Crystal & Space group & Theory & Result \\
\hline
Ac2NiNpO8 & P-1, no. 2 & r2SCAN+U & Ni 3d electron count per atom (filled states) 8.0; occupied Ni 3d band centre relative to the VBM -3.35 eV; Ac 6d electron count per atom (filled states) 1.0; occupied Ac 6d band centre relative to the VBM -2.70 eV; Ac 5f electron count per atom (filled states) 0.4; occupied Ac 5f band centre relative to the VBM -2.13 eV \\
Ca6Ag5Ga & Cmmm, no. 65 & r2SCAN meta-GGA & Ag 4d electron count per atom (filled states) 9.9; DOS-weighted average of E − EF over occupied Ag 4d states -4.97 eV; Ga 4s electron count per atom (filled states) 1.7; DOS-weighted average of E − EF over occupied Ga 4s states -5.78 eV; Ga 4p electron count per atom (filled states) 3.4; DOS-weighted average of E − EF over occupied Ga 4p states -1.20 eV \\
YSbS3 & P21/m, no. 11 & r2SCAN+rVV10 & Y 4d electron count per atom (filled states) 1.7; Sb 5s electron count per atom (filled states) 1.8; occupied Sb 5s band centre relative to the VBM -8.44 eV; Sb 5p electron count per atom (filled states) 2.4; S 3p electron count per atom (filled states) 4.7; occupied S 3p band centre relative to the VBM -2.78 eV \\
K4HfS4 & P-1, no. 2 & r2SCAN+rVV10 & K 3p electron count per atom (filled states) 6.0; occupied K 3p band centre relative to the VBM -12.71 eV; Hf 5d electron count per atom (filled states) 2.7; S 3p electron count per atom (filled states) 5.0; occupied S 3p band centre relative to the VBM -0.96 eV \\
AgSbTe & C2/m, no. 12 & r2SCAN+rVV10 & Ag 4d electron count per atom (filled states) 9.9; DOS-weighted average of E − EF over occupied Ag 4d states -4.51 eV; Sb 5s electron count per atom (filled states) 1.8; DOS-weighted average of E − EF over occupied Sb 5s states -9.17 eV; Sb 5p electron count per atom (filled states) 3.1; DOS-weighted average of E − EF over occupied Sb 5p states -3.20 eV \\
NiPdTe3 & Pm & r2SCAN meta-GGA & Ni 3d electron count per atom (filled states) 8.8; DOS-weighted average of E − EF over occupied Ni 3d states -2.35 eV; Pd 4d electron count per atom (filled states) 9.2; DOS-weighted average of E − EF over occupied Pd 4d states -3.36 eV; Te 5s electron count per atom (filled states) 1.9; DOS-weighted average of E − EF over occupied Te 5s states -11.73 eV \\
BaPdP2O7 & Pnma, no. 62 & r2SCAN meta-GGA & O 2p electron count per atom (filled states) 5.0; occupied O 2p band centre relative to the VBM -4.83 eV \\
TlC3H2S & P-1 & r2SCAN meta-GGA & S 3p electron count per atom (filled states) 4.4; occupied S 3p band centre relative to the VBM -2.48 eV \\
V2Mn3Ga & Cmmm, no. 65 & r2SCAN meta-GGA & V 3d electron count per atom (filled states) 3.9; DOS-weighted average of E − EF over occupied V 3d states -1.94 eV; Mn 3d electron count per atom (filled states) 5.8; DOS-weighted average of E − EF over occupied Mn 3d states -2.60 eV; Ga 4s electron count per atom (filled states) 1.2; DOS-weighted average of E − EF over occupied Ga 4s states -7.36 eV \\
K3Na2NpO6 & C2/m & r2SCAN meta-GGA & K 3p electron count per atom (filled states) 6.0; occupied K 3p band centre relative to the VBM -12.22 eV; Np 6d electron count per atom (filled states) 1.8; occupied Np 6d band centre relative to the VBM -2.70 eV; Np 5f electron count per atom (filled states) 3.5; occupied Np 5f band centre relative to the VBM -1.63 eV \\
Mg6Cu2In & Immm, no. 71 & r2SCAN meta-GGA & Cu 3d electron count per atom (filled states) 9.9; DOS-weighted average of E − EF over occupied Cu 3d states -3.38 eV; In 5s electron count per atom (filled states) 1.7; DOS-weighted average of E − EF over occupied In 5s states -5.96 eV; In 5p electron count per atom (filled states) 3.7; DOS-weighted average of E − EF over occupied In 5p states -2.70 eV \\
Cs6HBr5 & C2/m & r2SCAN+rVV10 & Cs 5p electron count per atom (filled states) 6.0; occupied Cs 5p band centre relative to the VBM -7.99 eV; H 1s electron count per atom (filled states) 1.6; occupied H 1s band centre relative to the VBM -0.03 eV; Br 4p electron count per atom (filled states) 5.8; occupied Br 4p band centre relative to the VBM -2.02 eV \\
Sc4SiAsSe2 & P2/m & r2SCAN meta-GGA & Sc 3d electron count per atom (filled states) 1.8; DOS-weighted average of E − EF over occupied Sc 3d states -2.98 eV; Si 3p electron count per atom (filled states) 3.4; DOS-weighted average of E − EF over occupied Si 3p states -2.12 eV; As 4s electron count per atom (filled states) 1.6; DOS-weighted average of E − EF over occupied As 4s states -11.48 eV \\
Pu(HF2)F3 & C2/c & r2SCAN+rVV10 & Pu 6d electron count per atom (filled states) 1.1; occupied Pu 6d band centre relative to the VBM -4.58 eV; Pu 5f electron count per atom (filled states) 4.7; occupied Pu 5f band centre relative to the VBM -1.02 eV; H 1s electron count per atom (filled states) 0.3; occupied H 1s band centre relative to the VBM -8.30 eV \\
LaRhAu2 & C2/c, no. 15 & r2SCAN meta-GGA & Au 5d electron count per atom (filled states) 9.6; DOS-weighted average of E − EF over occupied Au 5d states -4.54 eV \\
Sc8C3NS4 & R-3m, no. 166 & r2SCAN meta-GGA & Sc 3d electron count per atom (filled states) 1.6; DOS-weighted average of E − EF over occupied Sc 3d states -3.24 eV; C 2p electron count per atom (filled states) 3.5; DOS-weighted average of E − EF over occupied C 2p states -2.28 eV; N 2p electron count per atom (filled states) 4.3; DOS-weighted average of E − EF over occupied N 2p states -3.72 eV \\
Al5O3N3 & Pmm2, no. 25 & r2SCAN meta-GGA & Al 3p electron count per atom (filled states) 0.8; occupied Al 3p band centre relative to the VBM -3.51 eV; O 2p electron count per atom (filled states) 5.2; occupied O 2p band centre relative to the VBM -3.10 eV; N 2p electron count per atom (filled states) 4.6; occupied N 2p band centre relative to the VBM -2.53 eV \\
Li3PaU2Se6 & C2/m, no. 12 & r2SCAN meta-GGA & Se 4p electron count per atom (filled states) 4.6; DOS-weighted average of E − EF over occupied Se 4p states -3.86 eV \\
Cs2RbAgCl5 & Cmc21 & r2SCAN+rVV10 & Cs 5p electron count per atom (filled states) 6.0; DOS-weighted average of E − EF over occupied Cs 5p states -6.90 eV; Rb 4p electron count per atom (filled states) 6.0; DOS-weighted average of E − EF over occupied Rb 4p states -9.57 eV; Ag 4d electron count per atom (filled states) 9.5; DOS-weighted average of E − EF over occupied Ag 4d states -3.32 eV \\
C15H15AsMoO3Si & P-1, no. 2 & r2SCAN+rVV10 & C 2p electron count per atom (filled states) 2.9; occupied C 2p band centre relative to the VBM -4.87 eV; As 4s electron count per atom (filled states) 1.6; occupied As 4s band centre relative to the VBM -9.18 eV; As 4p electron count per atom (filled states) 2.7; occupied As 4p band centre relative to the VBM -2.72 eV \\
Tm5Co4Si14 & P21/c, no. 14 & r2SCAN meta-GGA & Tm 5d electron count per atom (filled states) 2.4; DOS-weighted average of E − EF over occupied Tm 5d states -3.18 eV; Co 3d electron count per atom (filled states) 8.0; DOS-weighted average of E − EF over occupied Co 3d states -2.25 eV; Si 3p electron count per atom (filled states) 2.8; DOS-weighted average of E − EF over occupied Si 3p states -3.88 eV \\
Zr4PtSi & P4/mcc & r2SCAN meta-GGA & Zr 4d electron count per atom (filled states) 3.1; DOS-weighted average of E − EF over occupied Zr 4d states -1.56 eV; Pt 5d electron count per atom (filled states) 8.8; DOS-weighted average of E − EF over occupied Pt 5d states -4.15 eV; Si 3p electron count per atom (filled states) 3.0; DOS-weighted average of E − EF over occupied Si 3p states -2.89 eV \\
Ca4Au5Ge3 & Cm, no. 8 & r2SCAN meta-GGA & Au 5d electron count per atom (filled states) 9.7; DOS-weighted average of E − EF over occupied Au 5d states -4.86 eV; Ge 4s electron count per atom (filled states) 1.6; DOS-weighted average of E − EF over occupied Ge 4s states -8.65 eV; Ge 4p electron count per atom (filled states) 3.5; DOS-weighted average of E − EF over occupied Ge 4p states -2.96 eV \\
CoTiF6 & C2/m, no. 12 & r2SCAN+U & Co 3d electron count per atom (filled states) 7.1; occupied Co 3d band centre relative to the VBM -2.09 eV; Ti 3d electron count per atom (filled states) 1.7; occupied Ti 3d band centre relative to the VBM -5.03 eV; F 2p electron count per atom (filled states) 5.6; occupied F 2p band centre relative to the VBM -3.94 eV \\
Sr2Au3Al4Ge & P-4m2, no. 115 & r2SCAN meta-GGA & Ge 4p electron count per atom (filled states) 3.1; DOS-weighted average of E − EF over occupied Ge 4p states -3.39 eV \\
K2Li2CeS4 & C2/m, no. 12 & r2SCAN meta-GGA & K 3p electron count per atom (filled states) 6.0; occupied K 3p band centre relative to the VBM -12.88 eV; Ce 5d electron count per atom (filled states) 2.2; Ce 4f electron count per atom (filled states) 1.0; occupied Ce 4f band centre relative to the VBM -0.57 eV; S 3p electron count per atom (filled states) 4.9 \\
Mg4HfIn7 & P-3m1, no. 164 & r2SCAN meta-GGA & Hf 5d electron count per atom (filled states) 3.1; DOS-weighted average of E − EF over occupied Hf 5d states -1.54 eV; In 5s electron count per atom (filled states) 1.3; DOS-weighted average of E − EF over occupied In 5s states -5.10 eV; In 5p electron count per atom (filled states) 2.3; DOS-weighted average of E − EF over occupied In 5p states -3.23 eV \\
CsOsTaO6 & Imma, no. 74 & r2SCAN meta-GGA & O 2p electron count per atom (filled states) 4.9; DOS-weighted average of E − EF over occupied O 2p states -3.97 eV \\
Nb2MnIr5 & Amm2, no. 38 & r2SCAN meta-GGA & Nb 4d electron count per atom (filled states) 4.2; DOS-weighted average of E − EF over occupied Nb 4d states -3.38 eV; Mn 3d electron count per atom (filled states) 5.6; DOS-weighted average of E − EF over occupied Mn 3d states -3.07 eV; Ir 5d electron count per atom (filled states) 7.9; DOS-weighted average of E − EF over occupied Ir 5d states -3.57 eV \\
Al2MoO4(TeO3)2 & Pnma, no. 62 & r2SCAN meta-GGA & Al 3p electron count per atom (filled states) 0.7; occupied Al 3p band centre relative to the VBM -4.18 eV; Mo 4d electron count per atom (filled states) 3.4; occupied Mo 4d band centre relative to the VBM -4.01 eV; Te 5s electron count per atom (filled states) 1.4; occupied Te 5s band centre relative to the VBM -7.96 eV \\
Y2Pd3AgSi4 & P-4m2, no. 115 & r2SCAN meta-GGA & Si 3p electron count per atom (filled states) 3.0; DOS-weighted average of E − EF over occupied Si 3p states -3.57 eV \\
Cu3Ga7 & Im-3m & r2SCAN meta-GGA & Cu 3d electron count per atom (filled states) 9.7; DOS-weighted average of E − EF over occupied Cu 3d states -4.21 eV; Ga 4s electron count per atom (filled states) 1.2; DOS-weighted average of E − EF over occupied Ga 4s states -6.12 eV; Ga 4p electron count per atom (filled states) 2.0; DOS-weighted average of E − EF over occupied Ga 4p states -4.23 eV \\